Simulation summary

Hf4CN3 (No. 221), using the Nb4CN3 cell parameters / AM05 / D(E) averaged from about 0.2 eV below to about 0.2 eV above EF 0.251 states/eV per atom
FeBr2, two-dimensional (2D) nanosheet / WC / D(E) averaged from about 0.2 eV below to about 0.2 eV above EF 0.824 states/eV per atom / DOS spin polarization near EF -100 % / largest atomic spin magnetic moment 3.477 μ_B